We ran optPBE-vdW on strontium incorporated on the tantalum sublattice (Sr(Ta)) (site 1 of 2) in 6R-tantalum(IV) selenide (1 of 8 replaced) (remark: doubtful: it includes the strain energy of another functional's geometry) and found that its substitution energy is 0.5 eV. When Hf3C2Sb [P6_3/mmc, hexagonal] is calculated with DFT-PBEsol, the density of states N(E) averaged over approximately E_F ± 0.4 eV is 0.325 states/eV per atom. We ran PBEsol+DMFT on tellurium incorporated on the nickel sublattice (Te(Ni)) in rhombohedral LaNiO3 (dopant: Te, 25%) and found that its highest long-lived on-site d-electron moment in the paramagnetic (PM) phase is 1.847 μB and its maximum equal-time d-shell moment is 1.895 μB. When FeCo4 intermetallic [R-3m, rhombohedral] is calculated with MEAM (force field), the elastic stiffness coefficient c44 is 67.64 GPa, the Poisson's ratio from the Hill-averaged bulk and shear moduli is 0.337, the longitudinal sound speed in the polycrystalline material is 6.026 km s⁻¹, the isotropic aggregate V_S is 2.988 km s⁻¹ and the elastic-constant Debye temperature T_D is 445.8 K. When scandium incorporated on the lutetium sublattice (Sc(Lu)) (site 4 of 4) in Lu4Zr3O12 (lutetium zirconium oxide) [P1, triclinic] (dopant: Sc, 12.5%) is calculated with DFT-HSE06, the calculated widest band gap in the vicinity of the Fermi level is 5.969 eV and the calculated E_gap (HOMO-LUMO) is 5.969 eV. We ran PET-OMat-S (machine-learned potential) on Ba3Ga2Si4 [C2/m] (remark: without LO-TO splitting) and found that its maximum zone-center phonon frequency (no LO-TO splitting) is 380 cm-1. We ran DFT-r2SCAN on a neutral phosphorus antisite on the gallium site (P(Ga)) (site 3 of 6) in InGa6P3Sb4 [Cm, monoclinic] (simulation box of 42 atoms) and found that its average outward relaxation of the first-neighbor shell around the defect is 0.027 Å and its maximum host-atom displacement is 0.100 Å. When the (110) facet of Rh2CoSe6 (rhodium cobalt selenide) [C2/m, monoclinic] (thickness t = 14.3 Å) is calculated with DFT-HSE06, the density of states N(E) averaged over approximately E_F ± 0.2 eV is 0.230 states/eV per atom. When InGa3AsPSb2 [I2_12_12_1, orthorhombic] is calculated with PET-OMat-S (machine-learned potential), the atomic volume is 27 Å3/atom. When IrGaO4 [I41md] is calculated with OFR2, the density of states N(E) averaged over approximately E_F ± 0.4 eV is 0.400 states/eV per atom. We ran AM05 on tin incorporated on the gallium sublattice (Sn(Ga)) (site 1 of 3) in Ga3Al5N7As [Cm, monoclinic] (1 of 6 replaced) (remark: doubtful: it includes the strain energy of another functional's geometry) and found that its substitution energy is 2.0 eV. When the (010) facet of Au2Ag7Ga2 intermetallic [C2/m, monoclinic] (thickness t = 4.0 Å) is calculated with HSEsol, the calculated bandgap is 0.0 eV. We ran DFT-PBEsol on beryllium incorporated on the iridium sublattice (Be(Ir)) in iridium(IV) oxide [P4_2/mnm, tetragonal] (1 of 8 replaced) and found that its density of states N(E) averaged over approximately E_F ± 0.4 eV is 0.432 states/eV per atom. We ran DFT (LDA) on the (010) facet of CuSn2As3 (copper tin arsenide) [Cc, monoclinic] (thickness t = 12.4 Å) and found that its vacuum work function is 4.7 eV. We ran DFT-PBEsol on the (110) facet of TiVMoCo intermetallic [P4mm, tetragonal] (thickness t = 10.6 Å) and found that its density of states N(E) averaged over approximately E_F ± 0.2 eV is 1.106 states/eV per atom. When the neutral ytterbium vacancy (V(Yb)) in YbMgGe (ytterbium magnesium germanide) [Pnma, orthorhombic] (simulation box of 24 atoms) is calculated with MS-PBEl, the density of states N(E) averaged over approximately E_F ± 0.4 eV is 0.360 states/eV per atom. We ran DFT-r2SCAN on the (110) surface of Cd2SSe [I41/amd] (3.9 Å film) and found that its ⟨d_NN⟩ is 2.523 Å, its slab thickness d between the centres of the outermost atoms is 2.486 Å and its shortest interatomic distance is 2.497 Å. When TiMo8 [C2/m] is calculated with r²SCAN+SOC, the density of states N(E) averaged over approximately E_F ± 0.2 eV is 0.523 states/eV per atom. When hafnium incorporated on the cerium sublattice (Hf(Ce)) in ceria (ceric oxide) [Fm-3m, cubic] (1 of 8 replaced) is calculated with DFT-PBEsol (remark: doubtful), the substitution energy is 0.5 eV. We ran HISS on CoPdNi intermetallic [C2/m, monoclinic] and found that its calculated bandgap is 0.0 eV. We ran PBEsol+D3(BJ) on the (0001) facet of α-quartz silicon(IV) oxide [P3_221, trigonal] (thickness t = 7.3 Å) and found that its valence band maximum below the vacuum level is 8.4 eV. Measurements on SiO2 (amorphous) find an ionisation energy of 9.4 eV. When the (100) facet of Zr4Zn2S (zirconium zinc sulfide) [C2/m, monoclinic] (thickness t = 8.9 Å) is calculated with HSEsol, the calculated bandgap is 0.0 eV. When Ni2CuTe6 (nickel copper telluride) [C2/m, monoclinic] is calculated with HSE06+D3(BJ), the atomic volume is 21 Å3/atom. When the (11-20) surface of alpha-CTa2 [P-3m1] (6.2 Å film) is calculated with DFT-PBEsol, the vacuum work function is 3.7 eV. We ran DFT-HSE06 on the (010) facet of PdNiGe2 (palladium nickel germanide) [P2_1/m, monoclinic] (thickness t = 7.0 Å) and found that its calculated bandgap is 0.0 eV. We ran PET-OMat-S (machine-learned potential) on the (110) surface of Hf2NiAg3 [P4mm] (4.8 Å film) and found that its specific surface energy is 1.3 J m⁻². We ran r²SCAN+D3(BJ)-ATM on GeAsSe [C2/m, monoclinic] (remark: doubtful) and found that its conduction-band effective mass is 0.16 m0. When the neutral magnesium vacancy (V(Mg)) (site 1 of 3) in Mg3Zn5S7Se [P3m1, trigonal] (simulation box of 48 atoms) is calculated with DFT-r2SCAN (remark: doubtful: the moment doesn't fit the electron count, so bands are partly filled on this k-mesh), the total spin moment per cell is 1.75 μB and the largest on-site spin moment is 0.237 μB. When RbCdInBr6 (rubidium cadmium indium bromide) [P312, trigonal] is calculated with MACE-MPA-0+D3(BJ) (machine-learned potential), the E_f is -1.3 eV per atom. We ran PBEsol+SOC on the (10-10) facet of Li3CeSb2 (lithium cerium antimonide) [P-3m1, trigonal] (thickness t = 3.9 Å) and found that its magnetization M is 0.2 μB per atom. When Zr3Ru2NiGa3 intermetallic [P-62m, hexagonal] is calculated with DFT-PBEsol, the elastic stiffness coefficient c33 is 219.1 GPa, the elastic stiffness coefficient c44 is 90.90 GPa, the Poisson's ratio from the Hill-averaged bulk and shear moduli is 0.311, the longitudinal sound speed in the polycrystalline material is 5.523 km s⁻¹, the isotropic aggregate V_S is 2.891 km s⁻¹ and the elastic-constant Debye temperature T_D is 381.4 K. We ran PBEsol+SOC on the (001) facet of neptunium dodecaboride [Fm-3m, cubic] (thickness t = 11.1 Å) (remark: doubtful) and found that its density of states N(E) averaged over approximately E_F ± 0.2 eV is 0.481 states/eV per atom, its largest on-site spin moment is 2.061 μB and its largest magnitude of the atomic orbital moment μ_L is 1.344 μB.